Computed values

[DFT-PBEsol] tetragonal Co3PdNi2 (P4/mmm, No. 123): lowest q = 0 optical phonon frequency ν_opt (minus sign if imaginary) = 102.3 cm⁻¹